First-principles data

Task: estimate the DFT-PBEsol result for SnIn5Sb3Te (P1, triclinic) (uniaxial [010] strain of -2.4%).
Answer: V/N 34.8 Å3/atom

Task: estimate the optB88-vdW result for MgBeCd4Se2Te4 (C2) (remark: doubtful: it includes the strain energy of another functional's geometry).
Answer: formation energy from the elements -0.55 eV per atom

Q: What does DFT (r2SCAN) give for intermetallic LaNi4Cu (F-43m, cubic)?
A: The V/N is 14.0 Å3/atom.

Q: What does hybrid DFT (HSE06) give for LaTi2MgC (P4/mmm) (remark: doubtful: the cells may be in different spin or electronic states, so their differences needn't come from the stated change; without LO-TO splitting)?
A: The highest phonon wavenumber at q = 0 (without LO–TO splitting) is 530 cm⁻¹.

Q: What does HSEsol give for ordered In0.5Ga0.5As0.25P0.5Sb0.25 (P2, monoclinic) (at 1.5 GPa)?
A: The calculated bandgap is 0.59 eV.

Task: estimate the EAM (force field) result for intermetallic W4Mo3 (R3m, rhombohedral) (remark: without LO-TO splitting).
Answer: highest phonon wavenumber at q = 0 (without LO–TO splitting) 246 cm⁻¹

Task: estimate the rVV10+SOC result for MoHf2S6 (R-3).
Answer: magnetic moment 0.22 Bohr magnetons per atom

Task: estimate the PET-MAD-S 1.6 (machine-learned potential) result for ordered Ba0.5Sr0.5S0.25Se0.75 (Pmmm, orthorhombic).
Answer: V/N 33.0 Å3/atom

Task: estimate the r2SCAN+rVV10 result for Ge2Se (Cmcm, orthorhombic) (at 2 GPa).
Answer: calculated bandgap 0.00 eV

Task: estimate the PBEsol+D3(BJ) result for Be3CdSeTe3 (Amm2, orthorhombic).
Answer: bulk modulus 62 GPa

Task: estimate the PET-OMAD-S (machine-learned potential) result for Nb4CN (Cmmm, orthorhombic) (in the Hf4CN lattice) (remark: without LO-TO splitting).
Answer: highest phonon wavenumber at q = 0 (without LO–TO splitting) 588 cm⁻¹

Q: What does rigid-ion Morse (force field) give for strontium orthogermanate (I4/mmm, tetragonal) (under biaxial strain of +1% in the (001) plane)?
A: The total energy per atom referenced to zero strain is 1.605 meV per atom and the average in-plane stress (tensile positive) is 1.897 GPa.

Task: estimate the hybrid DFT (HSE06) result for V3GeS8 (Immm).
Answer: average DOS within approximately ±0.4 eV of the Fermi level 0.237 states/eV per atom, spin polarisation in the vicinity of the Fermi level 92.43 % and largest on-site spin moment 1.602 μB

Q: What does DFT (r2SCAN) give for ordered Ta0.5Nb0.5Pt (C2/m, monoclinic)?
A: The calculated density is 17.01 g/cm3, the average nearest-neighbor distance ⟨dNN⟩ is 2.782 angstrom, the lattice constant a is 9.265 angstrom, the unit cell dimension b is 5.577 angstrom, the unit-cell parameter c is 6.826 angstrom and the lattice parameter β (conventional cell) is 132.7 degrees.

Task: estimate the hybrid DFT (HSE06) result for δ-AuSn (P63/mmc) (+0.5% uniaxial strain along [11-20]).
Answer: average DOS within approximately ±0.2 eV of the Fermi level 0.305 states/eV per atom and average Fermi velocity 12.61 10⁵ m/s

Q: What does HISS give for MoTaSi2As2 (P4mm, tetragonal)?
A: The V/N is 15.3 Å3/atom.